Simulation summary

r2SCAN+rVV10 run on Pca2₁ Hf0.5Zr0.5O2, (111) film, equibiaxial strain +3%, one SQS realization (Hf16Zr16O64), lowest unconstrained path found for polarization switching in 32 f.u. finished: average volume per cation in the transition-state structure = 34.44 Å^3, calculated energy band gap (at the transition state) = 4.64 eV
r2SCAN+rVV10 run on α-cristobalite SiO2(101) surface with a single-silanol density of 4.9 nm⁻², reaction O-H* + SiMe3(OEt) → O-SiMe3* + EtOH (first ligand exchange), 1.63 nm² surface cell finished: TS distance between the H and O atoms that become bonded = 1.00 Å, TS distance between the Si and O atoms that become bonded = 2.20 Å, R(O-H) in the transition-state geometry, bond broken = 1.68 Å, R(Si-O) in the transition-state geometry, bond broken = 1.82 Å, lower bound on the imaginary frequency of the transition state = 160 1/cm